Within PBEsol ΔSCF on r²SCAN+rVV10 geometries, a Cl atom (bonded to 2 In of the surface) of reacted HCl (split into Cl (on In) and H (on O)) on (111)-oriented bixbyite In2O3 with a bare surface (adsorbed at a surface density of 0.56 × 10¹⁴ per cm²) (remark: not checked against measurements; other products may be lower) is found to have a Cl 2p3/2 binding energy shift relative to Cl bonded to H in gas-phase HCl of -3.83 eV.
An In atom (bonded to 5 O; to 6 O without the defect; 3.23 Å from the defect) at an O vacancy holding two H (charge 0; as two H on metals; the missing O was bonded to 3 In; nearest metals In at 1.9 Å, In at 2.1 Å, In at 2.3 Å, In at 3.1 Å and Ga at 3.4 Å) in amorphous In-Ga-Zn oxide (In:Ga:Zn = 2:1:1) was studied in r²SCAN (remark: not checked against measurements; a learned potential made the glass; with the core hole its sign may differ), where its initial-state ΔBE(In 1s) vs. the In mean in the defect-free film equals -0.23 eV and its initial-state indium 1s core-electron binding energy minus that of the same atom without the defect equals 0.05 eV.
Ti substituting for Si at the (101) twin boundary in MnP-type NiSi (1.98 solute atoms per nm²) was studied in PBEsol + Landauer transport (remark: the same calculation in r2SCAN missed its lab check on pure metals' clean boundaries; a lower structure may exist; may not be converged), where its additional specific resistance due to the solute equals 0.46 fΩ m², its AR equals 2.07 fΩ m², its mean probability of electron backscattering at the interface equals 56.7 % and its Landauer conductance per unit area equals 0.2739 ×10¹⁵ S/m².
Within HSE06, the S–N complex (S_C–N_C) in 4H-SiC (4H polytype, charge 0, spin 1/2, on the hexagonal site of C and the quasi-cubic site of C, about Cs symmetry, nucleus: Si with 4 C at 1.88 to 1.90 Å, 2.75 Å from the atom with the most spin) (remark: probably depends on the cell's size) is found to have a Voronoi spin population of the atom of 0.060 electrons, a site-projected net spin of s character (PAW sphere) of 0.003 electrons, a site-projected net spin of p character (PAW sphere) of 0.004 electrons and an integrated d spin density inside the atomic PAW sphere of 0.012 electrons.
Within rev-vdW-DF2, the N2O* → N2* + O* step on the (0001) facet of Ru precovered with 1.3 DMPD per nm² (1.59 nm² cell, dmpd: 2,4-dimethylpentadienyl) (remark: this method missed its lab check on clean surfaces' barriers) is found to have a barrier height from the adsorbed reactant to the transition state of 0.14 eV, a reverse E_a relative to isolated adsorbed products of 2.67 eV and a transition-state energy referenced to the vapour-phase reactant of -1.36 eV.
Within r²SCAN with semicore states, an O atom (bonded to 4 In at 2.16 to 2.34 Å) in indium gallium oxide (amorphous, 2 In per 1 Ga) (quenched, defect-free, sample ID 8) (remark: such values missed their lab check; a learned potential made the glass) is found to have a ¹⁷O NMR quadrupolar coupling parameter C_Q of 1.49 MHz.
Within r²SCAN+rVV10 on rescaled r²SCAN geometries, one Ar atom captured by the Co monovacancy in cubic AlCo (Pm-3m) (8 Al and 6 Co around Ar, counting the energy to form the vacancy, Ar dissolved from its own gas, removed Co placed in a pure Co reservoir) (remark: not checked against measurements; run without spin, though r2SCAN would give the crystal moments) is found to have an energy of solution ΔE_sol (ZPE not included) of 9.69 eV and a ZPE-corrected solution energy (ZPE from r2SCAN) of 9.73 eV.
the second intermediate in the aqueous cleavage of the Hf-O bond of Hf(OH)3-OHf(OH)3 (a cluster model of HfO2) by HF2⁻ (6 further explicit waters, etchant at 1 mol/L, a path on which the metal first binds the new group; at this point: with the bond whole and a new group other than water on the metal) was studied in B3LYP-D4/C-PCM, where its r(Hf–O_leaving) equals 2.156 angstrom.
gaseous Si(SiH3)F2 (name: difluoro(silyl)silicon) was studied in binary-encounter-Bethe (BEB) theory on G0W0 levels//ωB97X-D3(BJ) (remark: not checked against measurements), where its Maxwellian electron-impact ionization rate coefficient at T_e = 2 eV equals 2.2e-16 m³/s, its Maxwellian electron-impact ionization rate coefficient at T_e = 3 eV equals 1.7e-15 m³/s, its Maxwellian electron-impact ionization rate coefficient at T_e = 5 eV equals 1.1e-14 m³/s and its Maxwellian electron-impact ionization rate coefficient at T_e = 10 eV equals 6.2e-14 m³/s.
A Ga atom (bonded to 5 O; to 4 O without the defect; 2.43 Å from the defect) at interstitial H (charge -1; as a hydroxyl; nearest metals Ga at 2.4 Å, Ga at 2.4 Å, Ga at 2.7 Å, Zn at 2.8 Å and Ga at 3.1 Å) in gallium zinc oxide (amorphous, 2 Ga per 1 Zn) was studied in HSE06 on r²SCAN geometries (remark: such values missed their lab check; a learned potential made the glass; metals trap two of the electrons; includes a lasting rearrangement of the glass), where its ⁷¹Ga quadrupolar coupling constant C_Q equals -11.9 MHz.
Vacancy-mediated migration of Hf in orthorhombic IrSi (Pnma) (at an Ir lattice site with a paired Ir vacancy, cell axes ordered b < a < c) was studied in RPBE on r²SCAN geometries (remark: the same calculation in r2SCAN missed its lab check), where its activation energy of diffusion at a fixed vacancy concentration equals 2.21 eV.
A C atom occupying an O lattice site in orthorhombic HfO2 (Pca2_1) (3-fold Hf-coordinated O site, mean distance 2.10 Å, total magnetic moment 0 μB for q = 0 and 1 μB for q = -1, metastable configuration for q = -1) was studied in HISS (remark: a lower electronic state was found; one vibration describes it poorly; such values missed their lab check), where its HR factor, q = 0, starting at the q = -1 geometry equals 24, its effective phonon energy ħΩ in charge state 0, along the 0/-1 configuration coordinate equals 50 meV, its HR factor, q = -1, starting at the q = 0 geometry equals 93, its effective phonon energy ħΩ in charge state -1, along the 0/-1 configuration coordinate equals 36 meV and its full width at half maximum of the emission band at 0 K for hole capture at charge -1 equals 0.39 eV.
a shorted capacitor of polar (Pca21) Hf0.5Zr0.5O2 (001) between Si-ended CoSi2(001) electrodes (8 cation planes thick, ordered alloy, fluorite-type CoSi2 strained to fit the film, abrupt single-domain model, polarization counted from cubic fluorite, with 1/2 H added for each outermost cation at its top interface, polarized away from the top interface, at the interface that the polarization points away from) was studied in r²SCAN+rVV10 (remark: not checked against measurements; the electrode is strained by up to 5.1%), where its Zr(film)–Si(electrode) contacts per unit interface area equals 3.8 per nm², its length of the shortest contact between zirconium in the film and silicon in the electrode equals 3.07 angstrom, its ⟨d⟩ of Zr(film)–Si(electrode) contacts equals 3.07 angstrom, its Hf(film)–Si(electrode) contacts per unit interface area equals 11.4 per nm², its length of the shortest contact between hafnium in the film and silicon in the electrode equals 3.32 angstrom and its ⟨d⟩ of Hf(film)–Si(electrode) contacts equals 3.35 angstrom.
A Zn atom (bonded to 4 O; 2.97 Å from the defect) at interstitial H (charge +1; as a hydroxyl; nearest metals Zn at 2.3 Å, Zn at 2.4 Å, Zn at 2.8 Å, Zn at 2.8 Å and Zn at 2.8 Å) in amorphous In-Zn oxide (In:Zn = 1:5) was studied in LAK on r²SCAN geometries (remark: such values missed their lab check; a learned potential made the glass), where its ⁶⁷Zn quadrupolar coupling constant C_Q equals 12.5 MHz.
Within RPBE on r²SCAN geometries, an Os atom occupying a N lattice site in tetragonal Ta4N3 (I4/mmm) (ordered-vacancy NaCl-type structure, most stable of the symmetry-inequivalent sites) (remark: not checked against measurements) is found to have a solution energy of Os relative to bulk Os and N2 of 7.71 eV.
the reaction H2* → 2 H* on Ir(211) precovered with 1.8 CH2CHCH2 per nm² (1.09 nm² cell) was studied in rev-vdW-DF2 (remark: this method missed its lab check on clean surfaces' barriers; it may split as it lands; the saddle is mainly another motion than the bond's breaking), where its barrier height from the adsorbed reactant to the transition state equals 0.21 eV.
Interstitial Ca diffusion in anatase (TiO2) (path: the lowest for long-range travel, charge +2) was studied in HSE06 (remark: a rival form or path lies close; not checked against measurements), where its lowest principal value of the migration dipole tensor, P_saddle − ⟨P_ground⟩ with the ground state averaged over its orientations (positive when it dilates the lattice) equals -10.5 eV, its intermediate principal value of the saddle-point elastic dipole tensor relative to the orientation-averaged ground state (positive = expansive) equals 4.9 eV and its max. principal value of the migration dipole tensor, transition state minus orientational average of the ground state (> 0 for expansion) equals 19.0 eV.
Interstitial K in stibnite Sb2S3 (Pnma) was studied in DD-RSH-CAM (remark: this charge state isn't settled), where its shortest K–S bond length, q = -1 equals 2.85 angstrom.
An O atom (bonded to 4 In; 3.79 Å from the defect) at interstitial H (charge +1; as a hydroxyl; nearest metals In at 2.6 Å, In at 2.6 Å, In at 2.6 Å, In at 2.7 Å and Zn at 2.8 Å) in amorphous In-Zn oxide (In:Zn = 2:1) was studied in LAK on r²SCAN geometries (remark: such values missed their lab check; a learned potential made the glass; includes a lasting rearrangement of the glass), where its ¹⁷O NMR quadrupolar coupling parameter C_Q equals -2.96 MHz.
Within r²SCAN-D4//ωB97X-D3(BJ), the gas-phase protolysis Ti(N(CH3)2)3Cp + CH3OH → Ti(N(CH3)2)2(CH3O)Cp + HN(CH3)2 (remark: the same calculation in ωB97M-V missed its lab check on transition metals' reaction enthalpies) is found to have a Δ_rH(298 K) of -71.5 kJ/mol.
the one-electron reduction of aqueous [Cu(C10H8N2)(H2O)4]²⁺ to [Cu(C10H8N2)(H2O)2]⁺ and 2 H2O (ligand, in any protonation state: 2,2′-bipyridine) was studied in ωB97M-V/SMD//B3LYP-D4 with 12 explicit outer waters (remark: the method's mean absolute error on like measurements is 0.19 V), where its standard reduction potential vs. SHE equals -0.06 V.
Within r²SCAN, a Ga atom (neighbours O at 1.87, 1.88, 1.89 and 2.05 Å; H at 1.74 Å; nearest metal In at 3.02 Å; 1.74 Å from the defect) at an O vacancy holding two H (charge 0; as two H on metals; the missing O was bonded to 1 In and 2 Ga; nearest metals Ga at 2.0 Å, In at 2.0 Å, Ga at 2.4 Å, Ga at 3.0 Å and Ga at 3.2 Å) in indium gallium oxide (amorphous, 1 In per 5 Ga) (remark: such values missed their lab check; a learned potential made the glass) is found to have a ⁷¹Ga quadrupolar coupling constant C_Q of 17.4 MHz and an electric field gradient asymmetry parameter of 0.43.
A free-standing 0.66 nm diameter [2-1-10] nanowire of Ni2Al3 (P-3m1) (10 atoms per repeat, as Al6Ni4, 300 K, current along the wire) was studied in r²SCAN (remark: not checked against measurements), where its ballistic conductance for a Fermi level shift of -0.2 eV equals 4.76 G₀, its ballistic conductance for a Fermi level shift of -0.1 eV equals 4.89 G₀, its ballistic conductance for a Fermi level shift of +0.1 eV equals 3.33 G₀ and its ballistic conductance for a Fermi level shift of +0.2 eV equals 1.95 G₀.
The vacancy–S complex (V_N–S_N) in wurtzite AlN (P6_3mc) (charge -1, spin 1/2, about C1 symmetry, nucleus: Al with 3 N at 1.94 to 1.97 Å, with the most spin) was studied in r²SCAN on HSE06 geometries, where its ²⁷Al C_Q equals -5.28 MHz and its Voronoi spin population of the atom equals 0.194 electrons.
the reaction Zr(CH3)Cp2* → ZrCp2* + CH3* on Al-terminated D023-ZrAl3(110) was studied in optB88-vdW//rev-vdW-DF2 (remark: the same calculation in rev-vdW-DF2 missed its lab check), where its barrier height from the adsorbed reactant to the transition state equals 0.45 eV.
One impact of a neutral 50 eV Ar atom on reconstructed amorphous Al2O3 with F (θ = 0°, impact point 0.1 Å from the topmost atom, F, trajectory 0.07 Å from F sitting 1.3 Å above the top and 0.98 Å from top-level Al, T = 0 K, depth measured downward from the host's top atom, negative above it) was studied in r²SCAN molecular dynamics (remark: one trajectory, not a mean; a learned potential made the glass), where its slab KE at t = 374.7 fs equals 10.49 eV.
Within ωB97M-V//ωB97X-D3(BJ), the reaction GeH4(g) + Si2Cl6(g) → GeH3SiCl3(g) + SiHCl3(g) (remark: not checked against measurements) is found to have a Δ_rH(298 K) of -19.3 kJ/mol, a molar Gibbs energy change on reaction at 100 °C and a pressure of 1 bar of -33.0 kJ/mol, a molar Gibbs energy change on reaction at 200 °C and a pressure of 1 bar of -37.4 kJ/mol, a molar Gibbs energy change on reaction at 300 °C and a pressure of 1 bar of -42.0 kJ/mol and a molar Gibbs energy change on reaction at 400 °C and a pressure of 1 bar of -46.6 kJ/mol.
An O atom (bonded to 3 In and 1 Zn at 1.99 to 2.38 Å) in amorphous In-Zn oxide (In:Zn = 1:1) (defect-free, quenched sample 7) was studied in LAK on r²SCAN geometries (remark: such values missed their lab check; a learned potential made the glass; the sign means little, as η is near 1), where its ¹⁷O NMR quadrupolar coupling parameter C_Q equals -1.98 MHz.
The W–N complex (W_Hf–N_O) in ordered Hf0.5Zr0.5O2 (Pc) (polar orthorhombic phase, Hf and Zr in alternate (001) planes, charge 0, spin 1/2, on the O site with 2 Hf and 1 Zr at a mean 2.11 Å, about C1 symmetry, nucleus: O with 1 W at 2.01 Å, 1 Hf at 2.05 Å and 1 Zr at 2.19 Å, 2.01 Å from the atom with the most spin) was studied in HSE06, where its principal component of A(¹⁷O) with the smallest absolute value equals 6.01 MHz, its ¹⁷O A-tensor eigenvalue of intermediate magnitude equals -7.57 MHz, its largest-magnitude principal value of the ¹⁷O hyperfine tensor equals 7.91 MHz and its A_iso^core(¹⁷O) equals 2.17 MHz.
solid Os(CO)4Cl2 (molecular crystal, space group C2/c, 2 formula units per primitive cell) was studied in PBE0-D4//rev-vdW-DF2 (remark: the same calculation in rev-vdW-DF2 missed its lab check on differences between like compounds; melting and decomposition are ignored; this method overstates metal-organics' vapor pressures, on average over tenfold), where its decadic logarithm of the saturation pressure p_sat in Pa at 0 °C equals -2.5, its decadic logarithm of the saturation pressure p_sat in Pa at 25 °C equals -0.9, its decadic logarithm of the saturation pressure p_sat in Pa at 50 °C equals 0.4, its decadic logarithm of the saturation pressure p_sat in Pa at 100 °C equals 2.4 and its sublimation temperature at 1 Torr vapor pressure equals 366 K.
The band of the bend of OH bonded to Hf and Zr (the higher in wavenumber of 2 such; one mode per cell) at the reacting site after the step O-H* + HfCl4 → O-HfCl3* + HCl on hydroxylated monoclinic ZrO2(-111), with 4.5 bridging OH per nm² (1.3 nm² cell) was studied in PBEsol (remark: not checked against measurements; the product may have lower forms), where its IR intensity per cell with the field normal to the surface equals 26 km/mol.
Within r²SCAN molecular dynamics, the antimony recoil atom in Sb2Te3 (tetradymite, 140-atom cell, T = 0 K, lattice relaxed with r2SCAN+rVV10, knock-on atom with 6 Te neighbours, direction about 3° from pointing straight at one of them, 3° from pointing straight at a bonded neighbour, 54° to the c axis, 0.1 Å miss distance from the Te atom 3.0 Å ahead) (remark: not checked against measurements) is found to have a displacement threshold energy E_d for creating a stable defect of any kind of 13.7 eV and a displacement threshold energy E_d for creating a Frenkel pair of any atom of 13.7 eV.